Computed values

| formula | space group | case | method | remark | result |
|---|---|---|---|---|---|
| CaScS2 | R-3m | - | r²SCAN | - | density of states within about 0.2 eV of the Fermi level 0.423 states/eV per atom; mean Fermi velocity 5.099 10⁵ m/s; Drude plasma energy (mean over directions) 4.321 eV; Drude plasma energy (in the basal plane) 4.669 eV; Drude plasma energy (along c) 3.523 eV; resistivity times mean free path, ρλ (mean over directions) 15.87 10⁻¹⁶ Ω m² |
| AlGaS<sub>3</sub> | Cc, no. 9 | under uniaxial strain of +0.5% in the [001] direction | GGA-PBEsol | without LO-TO splitting | top optical phonon 492 cm⁻¹ |